α-quartz SiO2 (P3221), sulfur at the oxygen position paired with carbon at the oxygen position, charge +1, spin 1/2, about C1 symmetry, nucleus: C with 1 S at 1.76 Å and 2 Si at 1.86 Å, part of the defect and with the most spin by HSE06 hybrid DFT → isotropic ¹³C hyperfine coupling a 82.0 MHz, axial ¹³C hyperfine coupling b (A∥ = a + 2b) 67.9 MHz, net spin on the atom (in its Voronoi cell) 0.734 electrons, net s spin on the atom (in its PAW sphere) 0.024 electrons, net p spin on the atom (in its PAW sphere) 0.374 electrons
beta-SiC, silicon on the carbon site, 3C polytype, charge +1, spin 1/2, about Cs symmetry, nucleus: C with 4 Si at 1.85 to 1.91 Å, 3.15 Å from the atom with the most spin, mean of 2 alike by DD-PBE0 on HSE06 geometries → isotropic ¹³C hyperfine coupling a 10.1 MHz, axial ¹³C hyperfine coupling b (A∥ = a + 2b) 7.46 MHz, net spin on the atom (in its Voronoi cell) 0.068 electrons
diamond (C), substitutional manganese atom, charge 0, spin 1/2, about D2d symmetry, nucleus: C with 4 C at 1.51 to 1.55 Å, 2.55 Å from the atom with the most spin, mean of 4 alike by HSE06 hybrid DFT → isotropic ¹³C hyperfine coupling a 23.5 MHz, axial ¹³C hyperfine coupling b (A∥ = a + 2b) 2.39 MHz, net spin on the atom (in its Voronoi cell) 0.014 electrons, net s spin on the atom (in its PAW sphere) 0.003 electrons, net p spin on the atom (in its PAW sphere) 0.009 electrons
cubic BN, carbon at the nitrogen position paired with carbon at the boron position, charge +1, spin 1/2, about Cs symmetry, nucleus: C with 1 C at 1.50 Å and 3 B at 1.59 to 1.72 Å, part of the defect and with the most spin by r2SCAN on HSE06 geometries (remark: in a test radical the isotropic part was over 25% off the all-electron value) → isotropic ¹³C hyperfine coupling a 30.1 MHz, axial ¹³C hyperfine coupling b (A∥ = a + 2b) 29.5 MHz